Simulation summary

Within r2SCAN meta-GGA, the ScTi4Mn2(101) surface (No. 139) is found to have a work function of 3.64 eV.
Within r2SCAN meta-GGA, the TiCrSn4(011) surface (No. 22) is found to have a work function of 4.09 eV.
Within r2SCAN meta-GGA, the Lu2WRu6Sn3(011) surface (No. 71) is found to have a work function of 3.58 eV.
Within r2SCAN meta-GGA, the (110) surface of NiSi2 (Fm-3m) (no spin) is found to have a work function of 4.61 eV. When NiSi2 (Fm-3m) is measured, the work function is 5.03 eV.
the Sb(0001) surface (No. 166) was studied in r2SCAN+D4, where its work function equals 4.06 eV. As measured, Sb (amorphous) has a work function of 4.55 eV.
the YNi2(10-12) surface (No. 194) (spin-unpolarized) was studied in r2SCAN meta-GGA, where its work function equals 2.99 eV.
the CrMnFeC(310) surface (No. 33) was studied in r2SCAN meta-GGA, where its work function equals 4.21 eV.
Within r2SCAN meta-GGA, the MnCoB(103) surface (No. 62) is found to have a work function of 4.23 eV.
Within r2SCAN meta-GGA, the Fe3Bi(21-30) surface (No. 194) is found to have a work function of 4.10 eV.
Within r2SCAN meta-GGA, the (110) surface of Mn3AlB (Pm-3m) is found to have a work function of 3.67 eV.
Within r2SCAN meta-GGA, the Ni2Pd3(100) surface (No. 139) is found to have a work function of 4.89 eV.
Within r2SCAN meta-GGA, the (10-17) surface of Ti4Mo2Fe7 (R-3m) is found to have a work function of 3.81 eV.